Simulation summary

Within PBE, orthorhombic LiHS [Pmc21, no. 26] is found to have a formation energy of -0.78 eV per atom. In the lab, LiHS (phase not stated) shows a formation enthalpy of -254.4 kJ/mol.

Within LAK, hexagonal TaAl [P-6m2, no. 187] is found to have a formation energy of -0.26 eV per atom. In experiments on TaAl (phase not stated), the formation enthalpy is -19.2 kcal/mol (298 K).

tetragonal SrSnNb2O6 [P4/mmm, no. 123] was studied in LDA, where its formation energy equals -2.78 eV per atom.

trigonal SnGeTe4 [P-3m1, no. 164] was studied in PET-OMat-S (machine-learned potential) (remark: doubtful: it includes the strain energy of another functional's geometry), where its formation energy equals -0.05 eV per atom.

monoclinic MnCoSn2 [P2/m, no. 10] was studied in PBEsol, where its formation energy equals -0.09 eV per atom.

monoclinic In4N2PSb [Cm, no. 8] was studied in LDA, where its formation energy equals 0.04 eV per atom.

tetragonal Ga5P3As2 [I-4m2, no. 119] was studied in PET-OMAD-S+D3(BJ) (machine-learned potential), where its formation energy equals -0.33 eV per atom.

Within PET-OMAD-S (machine-learned potential), monoclinic InTl4AlSb6 [Cm, no. 8] is found to have a formation energy of 0.09 eV per atom.

trigonal Hf3V2S2Se8 [P3m1, no. 156] was studied in PET-OMat-S (machine-learned potential) (remark: doubtful: it includes the strain energy of another functional's geometry), where its formation energy equals -1.04 eV per atom.

Within PBE+D3(BJ), hexagonal TlGaSeTe [P-6m2, no. 187] is found to have a formation energy of -0.19 eV per atom.

ice VIII (H2O) [I41/amd] was studied in LDA, where its formation energy equals -1.34 eV per atom. Experiment gives H2O (ice, P63/mmc) a formation enthalpy of -292.05 kJ/mol (298 K).

Within AM05, BiScO3 [Pm-3m] (remark: doubtful: it includes the strain energy of another functional's geometry) is found to have a formation energy of -2.15 eV per atom.

TiMoAgCu2 [I4mm] was studied in MACE-MPA-0 (machine-learned potential), where its formation energy equals 0.16 eV per atom.

HfSnS4 [P-4m2] was studied in PBE (remark: doubtful: it includes the strain energy of another functional's geometry), where its formation energy equals -0.75 eV per atom.

Within LDA, trigonal Sn2ZrS6 [P-3m1, no. 164] is found to have a formation energy of -0.95 eV per atom.

Within MACE-MPA-0 (machine-learned potential), orthorhombic YFe2CoH6 [Amm2, no. 38] (remark: doubtful: it relaxed to a cell whose proportions differ from the given one's by over 8%) is found to have a formation energy of -0.13 eV per atom.

Within LDA, tetragonal Ca2CdSnS4 [P4/mmm, no. 123] is found to have a formation energy of -1.45 eV per atom.

trigonal AgPd2AuIn2 [P3m1, no. 156] was studied in MACE-MPA-0 (machine-learned potential), where its formation energy equals -0.32 eV per atom.

Within PBEsol, trigonal Cr5VC4 [P-3m1, no. 164] is found to have a formation energy of -0.07 eV per atom.

trigonal GeV3C3Sn [P3m1, no. 156] was studied in rVV10, where its formation energy equals 0.20 eV per atom.

orthorhombic KLaZr2O6 [Amm2, no. 38] was studied in AM05, where its formation energy equals -3.26 eV per atom.

hexagonal Ti2Ru2AsP [P-6, no. 174] was studied in r2SCAN+rVV10 (remark: doubtful: it includes the strain energy of another functional's geometry), where its formation energy equals -0.93 eV per atom.

Within MACE-MPA-0 (machine-learned potential), tetragonal ScZnAuC2 [P-4m2, no. 115] is found to have a formation energy of 0.74 eV per atom.

Within MACE-MPA-0 (machine-learned potential), La2Ti2O5Se [P4/mmm] is found to have a formation energy of -2.89 eV per atom.